Simulation summary

ZrHfO (P2/m) was studied in MACE-MPA-0 (machine-learned potential) (remark: doubtful), where its mixing enthalpy with respect to Pnnm Zr2O and Pnnm Hf2O equals 8.897 meV per atom. Within MACE-MPA-0 (machine-learned potential), ordered Hf1.5Zr0.5O (C2/m) (remark: doubtful) is found to have a mixing enthalpy with respect to Pnnm Zr2O and Pnnm Hf2O of 2.212 meV per atom.